DFT results

Q: What does SevenNet-0 (machine-learned potential) give for hexagonal CrFeAs (#189) (remark: not the ground state)?
A: The formation energy per atom is -0.18 eV per atom.